Computed values

## Co2Ni3Al3 in Amm2
SOGGA11 results
density of states within about 0.4 eV of the Fermi level: 0.789 states/eV per atom
spin polarisation near the Fermi level: -27.87 %
largest spin moment on one atom: 0.655 μB